First-principles data

CdMg2ZnSe4 in P-42m, No. 111; PBEsol+D3(BJ) (remark: doubtful: it includes the strain energy of another functional's geometry); energy of mixing from CdZn3Se4 and CdMg3Se4 in the P-43m structure: 6.812 meV/atom